Pt3Al [Pmmn] was studied in vdW-DF, where its calculated E_g equals 0.0 eV.
KMoBr6 [R-3m, no. 166] (on the lattice of RbMoBr6) was studied in MS0, where its calculated E_g equals 0.4 eV.